Relaxed structures from a DFT study of O3 adsorbed on Ge(100)-(2×1), with one SH and one H on each dimer, and every SH on the same side of the row

They can include metastable forms and reference structures, such as a clean host or a free molecule. Learned potentials proposed many of the starting structures, and made any amorphous part.

A slab (Ge56H24O3S4), relaxed in r2SCAN+rVV10 with the first 32 atoms held:
87
Lattice="11.3135 0 0 0 11.3135 0 0 0 29" pbc="T T F"
H 3.677 0.849 5.008
H 9.332 0.846 5.002
H 4.809 1.98 5.006
H 10.468 1.982 5.001
H 0.847 3.673 5.001
H 6.505 3.678 5.008
H 1.982 4.81 5.002
H 7.637 4.81 5.006
H 3.675 6.502 5
H 9.333 6.506 5.008
H 4.812 7.638 5.001
H 10.465 7.64 5.005
H 0.85 9.334 5.009
H 6.503 9.33 5.001
H 1.98 10.467 5.006
H 7.641 10.466 5
Ge 2.828 0 5.938
Ge 8.485 0 5.938
Ge 0 2.828 5.938
Ge 5.657 2.828 5.938
Ge 2.828 5.657 5.938
Ge 8.485 5.657 5.938
Ge 0 8.485 5.938
Ge 5.657 8.485 5.938
Ge 1.414 1.414 7.353
Ge 7.071 1.414 7.353
Ge 4.243 4.243 7.353
Ge 9.899 4.243 7.353
Ge 1.414 7.071 7.353
Ge 7.071 7.071 7.353
Ge 4.243 9.899 7.353
Ge 9.899 9.899 7.353
Ge 5.653 0 8.771
Ge 11.286 0.03 8.751
Ge 2.827 2.821 8.757
Ge 8.485 2.825 8.762
Ge 0.023 5.644 8.758
Ge 5.649 5.667 8.766
Ge 2.863 8.448 8.759
Ge 8.477 8.498 8.75
Ge 7.032 4.207 10.133
Ge 9.909 7.081 10.107
Ge 1.415 9.905 10.058
Ge 9.892 1.428 10.236
Ge 4.27 1.457 10.165
Ge 1.449 4.245 10.208
Ge 7.056 9.879 10.206
Ge 4.241 7.042 10.262
Ge 8.487 5.644 11.439
Ge 0.05 8.504 11.46
Ge 2.821 11.275 11.455
Ge 8.406 0.044 11.641
Ge 5.516 2.987 11.611
Ge 11.31 2.881 11.658
Ge 2.822 5.619 11.719
Ge 5.675 8.468 11.687
Ge 9.856 9.785 12.906
Ge 1.565 1.445 12.963
Ge 6.941 1.521 12.955
Ge 9.835 4.337 13.007
Ge 7.132 6.952 12.989
Ge 1.33 7.106 12.994
Ge 4.217 9.975 12.983
Ge 4.13 4.397 13.472
Ge 0.036 11.265 14.093
Ge 8.009 3.29 14.239
Ge 5.174 0.485 14.288
Ge 10.788 6.196 14.296
Ge 8.97 7.944 14.25
Ge 2.84 8.48 14.317
Ge 3.404 2.241 14.405
Ge 6.309 5.109 14.403
O 2.955 5.401 14.797
O 4.204 7.371 14.832
O 3.653 6.266 15.644
H 2.235 9.069 15.604
H 5.55 0.076 15.718
H 8.416 2.906 15.673
H 11.153 5.842 15.743
S 8.296 8.874 16.173
S 11.223 0.122 16.262
H 2.572 3.82 16.329
H 10.306 10.447 16.393
S 2.764 2.497 16.528
S 6.355 5.598 16.613
H 7.573 7.791 16.562
H 7.568 5.042 16.799

A slab (Ge56H24O3S4), relaxed in r2SCAN+rVV10 with the first 32 atoms held:
87
Lattice="11.3135 0 0 0 11.3135 0 0 0 29" pbc="T T F"
H 3.677 0.849 5.008
H 9.332 0.846 5.002
H 4.809 1.98 5.006
H 10.468 1.982 5.001
H 0.847 3.673 5.001
H 6.505 3.678 5.008
H 1.982 4.81 5.002
H 7.637 4.81 5.006
H 3.675 6.502 5
H 9.333 6.506 5.008
H 4.812 7.638 5.001
H 10.465 7.64 5.005
H 0.85 9.334 5.009
H 6.503 9.33 5.001
H 1.98 10.467 5.006
H 7.641 10.466 5
Ge 2.828 0 5.938
Ge 8.485 0 5.938
Ge 0 2.828 5.938
Ge 5.657 2.828 5.938
Ge 2.828 5.657 5.938
Ge 8.485 5.657 5.938
Ge 0 8.485 5.938
Ge 5.657 8.485 5.938
Ge 1.414 1.414 7.353
Ge 7.071 1.414 7.353
Ge 4.243 4.243 7.353
Ge 9.899 4.243 7.353
Ge 1.414 7.071 7.353
Ge 7.071 7.071 7.353
Ge 4.243 9.899 7.353
Ge 9.899 9.899 7.353
Ge 11.282 0.027 8.75
Ge 2.815 2.838 8.751
Ge 8.486 2.831 8.766
Ge 0.002 5.656 8.769
Ge 5.649 5.663 8.765
Ge 2.865 8.452 8.758
Ge 8.496 8.485 8.757
Ge 5.667 11.294 8.758
Ge 4.23 1.407 10.109
Ge 7.102 4.283 10.141
Ge 1.411 9.901 10.056
Ge 9.89 1.425 10.237
Ge 1.431 4.254 10.209
Ge 9.86 7.036 10.161
Ge 7.071 9.867 10.203
Ge 4.27 7.067 10.256
Ge 5.663 2.828 11.45
Ge 0.051 8.477 11.446
Ge 2.8 11.277 11.462
Ge 8.327 5.803 11.615
Ge 8.431 0.013 11.655
Ge 11.27 2.906 11.655
Ge 2.846 5.633 11.687
Ge 5.689 8.493 11.703
Ge 1.528 1.454 12.929
Ge 9.877 9.738 12.927
Ge 6.982 1.486 13.015
Ge 4.34 4.169 13.008
Ge 9.784 4.373 12.962
Ge 1.354 7.096 12.99
Ge 4.217 9.993 12.971
Ge 6.904 7.198 13.468
Ge 11.31 11.303 14.086
Ge 5.128 0.516 14.288
Ge 3.374 2.317 14.284
Ge 8.009 3.321 14.254
Ge 10.832 6.139 14.288
Ge 2.817 8.528 14.307
Ge 6.188 5.02 14.393
Ge 9.074 7.913 14.376
O 5.934 8.48 14.743
O 3.95 7.256 14.986
H 2.132 9.215 15.509
H 5.475 0.137 15.733
H 8.379 2.928 15.692
H 11.228 5.777 15.725
O 5.065 7.935 15.691
S 10.918 0.393 16.182
S 2.519 2.84 16.276
H 7.54 8.92 16.283
H 10.009 10.688 16.301
S 8.829 8.584 16.513
S 5.797 4.852 16.602
H 4.853 5.81 16.626
H 3.655 3.463 16.67

A slab (Ge56H24O3S4), relaxed in r2SCAN+rVV10 with the first 32 atoms held:
87
Lattice="11.3135 0 0 0 11.3135 0 0 0 29" pbc="T T F"
H 3.677 0.849 5.008
H 9.332 0.846 5.002
H 4.809 1.98 5.006
H 10.468 1.982 5.001
H 0.847 3.673 5.001
H 6.505 3.678 5.008
H 1.982 4.81 5.002
H 7.637 4.81 5.006
H 3.675 6.502 5
H 9.333 6.506 5.008
H 4.812 7.638 5.001
H 10.465 7.64 5.005
H 0.85 9.334 5.009
H 6.503 9.33 5.001
H 1.98 10.467 5.006
H 7.641 10.466 5
Ge 2.828 0 5.938
Ge 8.485 0 5.938
Ge 0 2.828 5.938
Ge 5.657 2.828 5.938
Ge 2.828 5.657 5.938
Ge 8.485 5.657 5.938
Ge 0 8.485 5.938
Ge 5.657 8.485 5.938
Ge 1.414 1.414 7.353
Ge 7.071 1.414 7.353
Ge 4.243 4.243 7.353
Ge 9.899 4.243 7.353
Ge 1.414 7.071 7.353
Ge 7.071 7.071 7.353
Ge 4.243 9.899 7.353
Ge 9.899 9.899 7.353
Ge 5.67 0.001 8.749
Ge 11.302 0.017 8.761
Ge 2.818 2.849 8.764
Ge 8.501 2.808 8.757
Ge 0.011 5.641 8.763
Ge 5.635 5.671 8.764
Ge 2.843 8.472 8.756
Ge 8.477 8.479 8.758
Ge 4.259 1.434 10.122
Ge 7.062 4.229 10.107
Ge 9.879 7.034 10.136
Ge 1.426 9.905 10.11
Ge 9.905 1.423 10.229
Ge 1.42 4.25 10.233
Ge 4.23 7.07 10.233
Ge 7.074 9.907 10.179
Ge 2.846 0.022 11.485
Ge 5.692 2.819 11.533
Ge 8.439 5.613 11.528
Ge 0.013 8.464 11.461
Ge 5.632 8.546 11.618
Ge 8.492 11.284 11.635
Ge 11.299 2.864 11.676
Ge 2.814 5.668 11.704
Ge 7.117 7.128 12.929
Ge 1.438 1.356 12.971
Ge 7.041 1.398 12.993
Ge 4.305 4.186 13.011
Ge 1.318 7.129 13.045
Ge 9.973 9.829 12.969
Ge 4.162 9.95 13.005
Ge 9.832 4.295 13.064
Ge 8.999 7.981 14.235
Ge 0.53 10.769 14.228
Ge 3.068 2.547 14.338
Ge 5.81 5.617 14.31
Ge 10.756 6.188 14.313
Ge 2.296 9.004 14.265
Ge 5.402 0.222 14.381
Ge 8.513 2.727 14.396
O 7.41 4.99 14.916
O 4.216 1.385 15.059
H 9.345 1.821 15.316
O 7.446 3.664 15.545
H 6.028 10.908 15.631
H 2.616 8.732 15.737
H 11.075 5.893 15.78
S 1.961 3.449 16.047
S 4.653 6.39 16.054
S 8.213 8.561 16.25
S 11.217 11.204 16.343
H 3.011 4.176 16.482
H 5.726 6.994 16.602
H 9.382 9.053 16.706
H 1.143 0.218 16.754

A slab (Ge56H24S4), relaxed in r2SCAN+rVV10 with the first 32 atoms held:
84
Lattice="11.3135 0 0 0 11.3135 0 0 0 29" pbc="T T F"
H 3.677 0.849 5.008
H 9.332 0.846 5.002
H 4.809 1.98 5.006
H 10.468 1.982 5.001
H 0.847 3.673 5.001
H 6.505 3.678 5.008
H 1.982 4.81 5.002
H 7.637 4.81 5.006
H 3.675 6.502 5
H 9.333 6.506 5.008
H 4.812 7.638 5.001
H 10.465 7.64 5.005
H 0.85 9.334 5.009
H 6.503 9.33 5.001
H 1.98 10.467 5.006
H 7.641 10.466 5
Ge 2.828 0 5.938
Ge 8.485 0 5.938
Ge 0 2.828 5.938
Ge 5.657 2.828 5.938
Ge 2.828 5.657 5.938
Ge 8.485 5.657 5.938
Ge 0 8.485 5.938
Ge 5.657 8.485 5.938
Ge 1.414 1.414 7.353
Ge 7.071 1.414 7.353
Ge 4.243 4.243 7.353
Ge 9.899 4.243 7.353
Ge 1.414 7.071 7.353
Ge 7.071 7.071 7.353
Ge 4.243 9.899 7.353
Ge 9.899 9.899 7.353
Ge 11.29 0.024 8.755
Ge 2.809 2.842 8.765
Ge 8.504 2.813 8.755
Ge 0.016 5.641 8.757
Ge 5.634 5.68 8.76
Ge 2.856 8.46 8.758
Ge 8.471 8.504 8.766
Ge 5.67 11.294 8.757
Ge 4.232 1.395 10.108
Ge 7.072 4.245 10.088
Ge 9.912 7.075 10.11
Ge 1.415 9.902 10.074
Ge 9.898 1.42 10.244
Ge 1.415 4.253 10.239
Ge 7.059 9.895 10.239
Ge 4.247 7.07 10.259
Ge 5.665 2.815 11.446
Ge 8.486 5.656 11.464
Ge 0.055 8.478 11.467
Ge 2.825 11.265 11.481
Ge 8.455 0.02 11.681
Ge 11.295 2.859 11.691
Ge 2.806 5.672 11.706
Ge 5.643 8.508 11.717
Ge 9.921 9.785 12.929
Ge 1.517 1.39 12.959
Ge 6.98 1.487 13.026
Ge 4.31 4.164 12.964
Ge 9.821 4.333 13.031
Ge 7.132 6.998 13.007
Ge 1.421 7.213 13.062
Ge 4.099 9.899 13.068
Ge 6.178 5.102 14.244
Ge 0.226 11.067 14.218
Ge 5.116 0.486 14.257
Ge 3.375 2.307 14.261
Ge 7.962 3.345 14.285
Ge 10.849 6.184 14.259
Ge 9.039 7.918 14.253
Ge 2.655 8.656 14.704
H 1.396 9.905 14.692
H 5.489 0.173 15.718
H 8.293 3.007 15.744
H 11.148 5.834 15.725
S 10.791 0.534 16.148
H 4.598 6.322 16.099
H 7.47 9.115 16.13
S 2.615 2.897 16.278
H 9.958 10.795 16.34
S 5.638 5.517 16.394
S 8.635 8.496 16.395
H 3.695 3.664 16.551
